{"formula": "GaSr4Si3", "sg": "No. 25", "case": "Pb(Ga) defect, substitution level 1/4", "xc": "PET-OMat-S (machine-learned potential)", "substitution energy [eV]": 0.11}
{"formula": "Pd5Sn", "sg": "C2/m", "xc": "HSE06", "remark": "doubtful: it includes the strain energy of another functional's geometry", "formation energy [eV per atom]": -0.50}
{"formula": "Ba2GeSe4", "sg": "No. 11", "case": "Fe(Ge) defect, substitution level 1/4", "xc": "HSE06", "theoretical widest gap near the Fermi level [eV]": 1.028, "theoretical gap between filled and empty levels [eV]": 0.542, "net spin moment of the cell [μB]": 4, "largest spin moment on one atom [μB]": 3.562}
{"formula": "Pt3CaSi", "sg": "No. 107", "case": "V(Si)× defect, cell size N_atoms = 25", "xc": "PBEsol", "density of states within about 0.4 eV of the Fermi level [states/eV per atom]": 0.330}
{"formula": "hcp Ba (10-10)", "case": "thickness t = 15.0 Å", "xc": "HSE03", "density of states within about 0.2 eV of the Fermi level [states/eV per atom]": 1.540}
{"formula": "Sc2La2Sb2P", "sg": "No. 139", "xc": "PET-OMat-S (machine-learned potential)", "elastic constant C44 [GPa]": 16.60, "Poisson's ratio (Hill average)": 0.279, "longitudinal speed of sound in a polycrystal [km/s]": 4.336, "transverse speed of sound in a polycrystal [km/s]": 2.401, "elastic Debye temperature [K]": 262.6}
{"formula": "Mg2La3In4", "sg": "C2/m", "case": "(010) surface, 9.9 Å film", "xc": "r2SCAN", "mean distance to the nearest neighbour [Å]": 3.037, "distance between the film's outermost nuclei [Å]": 7.907, "shortest distance between two atoms [Å]": 2.806}
{"formula": "AlCu2Ag (100)", "sg": "No. 59", "case": "thickness t = 8.6 Å", "xc": "r2SCAN+rVV10", "density of states within about 0.2 eV of the Fermi level [states/eV per atom]": 0.359}
{"formula": "AlIn3P2Sb2", "sg": "No. 6", "case": "Sn(In) defect (site 3 of 3), substitution level 1/12", "xc": "r2SCAN+SOC", "remark": "doubtful: it includes the strain energy of another functional's geometry", "substitution energy [eV]": 1.27}
{"formula": "AuScBaS3 (010)", "sg": "No. 11", "case": "thickness t = 5.9 Å", "xc": "PBEsol", "ionization potential [eV]": 4.57}
{"formula": "CrMoNbTa (110)", "sg": "No. 216", "case": "thickness t = 6.6 Å", "xc": "PBEsol", "surface energy [J/m²]": 2.98}
{"formula": "omega-Ti", "case": "Mn(Ti) defect (11-fold site), substitution level 1/36", "xc": "LDA", "density of states within about 0.4 eV of the Fermi level [states/eV per atom]": 1.256}
{"formula": "MnCoS3", "sg": "No. 11", "xc": "MACE-MPA-0 (machine-learned potential)", "volume [Å³ per atom]": 16.0}
{"formula": "PdNbSi", "sg": "No. 62", "xc": "r2SCAN+SOC", "density of states within about 0.4 eV of the Fermi level [states/eV per atom]": 0.528}
{"formula": "CeRhIn5", "sg": "P4/mmm", "case": "Au substituting for Rh, 1 in 4", "xc": "r2SCAN", "density of states within about 0.4 eV of the Fermi level [states/eV per atom]": 0.570, "spin polarisation near the Fermi level [%]": 29.66, "net spin moment of the cell [μB]": 3.951, "largest spin moment on one atom [μB]": 0.897}
{"formula": "AsP3", "case": "Te(As) defect in a sheet, substitution level 1/12", "xc": "MACE-MPA-0 (machine-learned potential)", "substitution energy [eV]": 0.49}